First-principles data

Calculations on the reaction Si-O + H2O → Si-OH + H-O of one molecule with one Si-O bond in bond-switch-generated a-SiO2 of normal density (attack at the Si of one SiO4 unit, 1.6 Å bond taken as typical, leaving O shared by 2 Si with a bridging angle of 156°) with r²SCAN on r²SCAN+rVV10 geometries (remark: barely checked against measurements; the glass is a bond-switching model; probably about 0.2 eV too low, to judge by coupled cluster on molecules) yield a transition-state energy (relative to the free gas and the empty glass) of 1.74 eV and an activation barrier (from the molecule's lowest state beside the bond) of 2.10 eV.